Calculated properties

La3InTe6 [Cmc21]
functional: r2SCAN+rVV10
5s-projected electron count per Te site in the occupied bands: 1.7
band center ε_5s − E_VBM of occupied Te states: -10.28 eV
5p-projected electron count per Te site in the occupied bands: 4.5
band center ε_5p − E_VBM of occupied Te states: -1.83 eV

Mo₂Pd₃ [I4/mmm, #139]
functional: r2SCAN
4d-projected electron count per Mo site in the occupied bands: 5.2
occupied Mo 4d band center relative to the Fermi level: -2.73 eV
4d-projected electron count per Pd site in the occupied bands: 9.2
occupied Pd 4d band center relative to the Fermi level: -3.56 eV

K₂LiAsBr₆ [R-3, #148]
functional: r2SCAN+rVV10
3p-projected electron count per K site in the occupied bands: 6.0
band center ε_3p − E_VBM of occupied K states: -12.34 eV
4s-projected electron count per As site in the occupied bands: 2.0
band center ε_4s − E_VBM of occupied As states: -9.38 eV
4p-projected electron count per As site in the occupied bands: 2.4
4p-projected electron count per Br site in the occupied bands: 5.5

MgNiAl₄O₈ [R3m, #160]
functional: r2SCAN+U
3d-projected electron count per Ni site in the occupied bands: 8.2
band center ε_3d − E_VBM of occupied Ni states: -2.28 eV
3p-projected electron count per Al site in the occupied bands: 0.7
band center ε_3p − E_VBM of occupied Al states: -4.87 eV
2p-projected electron count per O site in the occupied bands: 5.2
band center ε_2p − E_VBM of occupied O states: -3.64 eV

Na₂NpSnS₄ [P2/m, #10]
functional: r2SCAN
3p-projected electron count per S site in the occupied bands: 4.7
band center ε_3p − E_VBM of occupied S states: -2.91 eV

Sc₅NbZn₄ [P4/mmm, #123]
functional: r2SCAN
3d-projected electron count per Sc site in the occupied bands: 2.1
occupied Sc 3d band center relative to the Fermi level: -1.51 eV
4d-projected electron count per Nb site in the occupied bands: 4.4
occupied Nb 4d band center relative to the Fermi level: -1.36 eV
3d-projected electron count per Zn site in the occupied bands: 9.9
occupied Zn 3d band center relative to the Fermi level: -7.26 eV

AgInHfTe₃ [P2₁/m, #11]
functional: r2SCAN+rVV10
5s-projected electron count per Te site in the occupied bands: 1.8
band center ε_5s − E_VBM of occupied Te states: -11.69 eV
5p-projected electron count per Te site in the occupied bands: 4.4
band center ε_5p − E_VBM of occupied Te states: -3.18 eV

Ag2Nb4O11 [Cc]
functional: r2SCAN
4d-projected electron count per Ag site in the occupied bands: 9.9
band center ε_4d − E_VBM of occupied Ag states: -1.18 eV
4d-projected electron count per Nb site in the occupied bands: 2.5
band center ε_4d − E_VBM of occupied Nb states: -4.34 eV
2p-projected electron count per O site in the occupied bands: 4.9
band center ε_2p − E_VBM of occupied O states: -2.99 eV

AlPaVO₆ [P312, #149]
functional: r2SCAN
3d-projected electron count per V site in the occupied bands: 2.9
band center ε_3d − E_VBM of occupied V states: -3.91 eV
2p-projected electron count per O site in the occupied bands: 4.8
band center ε_2p − E_VBM of occupied O states: -4.15 eV

MgIn₄ [C2, #5]
functional: r2SCAN
5s-projected electron count per In site in the occupied bands: 1.3
occupied In 5s band center relative to the Fermi level: -4.95 eV
5p-projected electron count per In site in the occupied bands: 2.0
occupied In 5p band center relative to the Fermi level: -3.20 eV

TlPd2F8 [C2/c]
functional: r2SCAN
2p-projected electron count per F site in the occupied bands: 5.5
occupied F 2p band center relative to the Fermi level: -4.28 eV

Ac₃I₂O₁₀ [I4/mmm, #139]
functional: r2SCAN
2p-projected electron count per O site in the occupied bands: 4.8
occupied O 2p band center relative to the Fermi level: -3.49 eV